Simulation summary

[r²SCAN+rVV10] Rh2Si [Pnma]: heat of formation = -0.75 eV atom⁻¹
[PBEsol] Ta2NiAs [P2_1/m]: heat of formation = -0.46 eV atom⁻¹
[HSE06] Na6MgBr8 [Fm-3m]: heat of formation = -1.71 eV atom⁻¹
[r²SCAN] RbPrO2 [R-3m]: heat of formation = -2.77 eV atom⁻¹
[r²SCAN] Ti3TaGe2C2 [P3m1]: heat of formation = -0.81 eV atom⁻¹
[r²SCAN] V4W5Mo2 [C2/m]: heat of formation = -0.10 eV atom⁻¹
[r²SCAN+rVV10] Li2Sn2S3 [C2/m]: heat of formation = -0.88 eV atom⁻¹
[HSE06] Ca3Ag2Zn2P4 [P-3m1]: heat of formation = -0.78 eV atom⁻¹
[r²SCAN] MgSiO3 post-perovskite [Cmcm]: heat of formation = -2.82 eV atom⁻¹ [experiment: MgSiO3 (orthoenstatite, Pbca): formation enthalpy -1546 kJ/mol (298 K)]
[r²SCAN+U] CaNb4VO12 [P1]: heat of formation = -2.98 eV atom⁻¹
[r²SCAN] B33 ZrPt: heat of formation = -1.21 eV atom⁻¹ [experiment: formation enthalpy -190 kJ/mol]
[r²SCAN+rVV10] AuAsS [P21/m]: heat of formation = -0.02 eV atom⁻¹
[r²SCAN] rocksalt LaO: heat of formation = -3.06 eV atom⁻¹
[r²SCAN+rVV10] RbNbSe3 [Cmc21]: heat of formation = -1.12 eV atom⁻¹
[r²SCAN] CaMn4Al8 [I4/mmm]: heat of formation = -0.29 eV atom⁻¹
[HSE06] WSbAsO6 [Amm2]: heat of formation = -1.61 eV atom⁻¹